MoTi₃N₄ (Pmmm)
functional: r2SCAN+SOC
density of states within about 0.2 eV of the Fermi energy: 0.494 states/eV per atom

Ti₃Mo₄ (R3̄m)
functional: SCAN
density of states within about 0.2 eV of the Fermi energy: 1.151 states/eV per atom

In₂GaAs₂Sb (P3m1), -0.8% axial strain in the [0001] direction
functional: r2SCAN+SOC
density of states within about 0.2 eV of the Fermi energy: 0.030 states/eV per atom
strain energy per atom: 0.551 meV atom⁻¹
axial stress under uniaxial loading (tensile positive): -0.768 GPa

LaPdGe₂Si (I4mm)
functional: TM
density of states within about 0.2 eV of the Fermi energy: 0.267 states/eV per atom

Nb (Cccm)
functional: HISS
density of states within about 0.2 eV of the Fermi energy: 0.710 states/eV per atom

Hf₂Nb₂Zn (I4/mmm)
functional: DFT (r2SCAN)
density of states within about 0.2 eV of the Fermi energy: 0.965 states/eV per atom
orientationally averaged unscreened plasma frequency: 5.153 eV
intraband plasma frequency ωp (E ∥ ab): 5.845 eV
bare c-axis plasma frequency ωp,c: 3.366 eV
product of resistivity and electron mean free path, averaged over directions: 8.134 10⁻¹⁶ Ω m²
in-plane ρλ product: 6.226 10⁻¹⁶ Ω m²

Hf₃ZrC (Pm3̄m)
functional: DFT (r2SCAN)
remark: doubtful
density of states within about 0.2 eV of the Fermi energy: 1.248 states/eV per atom

SnGe (P6̄m2), +1.5% axial strain in the [0001] direction
functional: optB86b-vdW
density of states within about 0.2 eV of the Fermi energy: 0.063 states/eV per atom

CsCl-type InLa
functional: BEEF-vdW
density of states within about 0.2 eV of the Fermi energy: 0.626 states/eV per atom
average vF: 3.524 10⁵ m/s
orientationally averaged unscreened plasma frequency: 3.048 eV
product of resistivity and electron mean free path, averaged over directions: 29.14 10⁻¹⁶ Ω m²

ZrTiTe₆ (Pm)
functional: OFR2
density of states within about 0.2 eV of the Fermi energy: 0.309 states/eV per atom

SrCu₄P₂ (R3̄m), same cell size and shape as BaCu₄P₂
functional: optB88-vdW
density of states within about 0.2 eV of the Fermi energy: 0.219 states/eV per atom

BaPtZn (P63/mmc), +2% uniaxial strain along [11-20], other dimensions held
functional: OFR2
density of states within about 0.2 eV of the Fermi energy: 0.424 states/eV per atom